{"compound": "Cu2ZnSnSeS3", "space_group": "P1, #1", "method": "HSE06", "volume per atom [Å^3/atom]": 21.0}
{"compound": "Ni20AlB14(100) surface", "space_group": "Fm-3m, #225", "system": "non-spin-polarized", "method": "r2SCAN", "surface energy [J m⁻²]": 1.90}
{"compound": "Ag2HgGeTe4", "space_group": "I-4, #82", "method": "HSE06", "computed minimum vertical gap between the valence and conduction bands [eV]": 0.51, "computed E_gap with SO coupling [eV]": 0.24}
{"compound": "HoGa3", "space_group": "P63/mmc, #194", "method": "r²SCAN+rVV10", "Wulff shape elongation": 1, "flatness of the equilibrium crystal habit": 1.05, "weighted surface energy of the Wulff shape [J m⁻²]": 1.29, "energy of formation of a 5 nm nanocrystal [eV/atom]": -0.405, "sphericity of the Wulff shape": 0.97}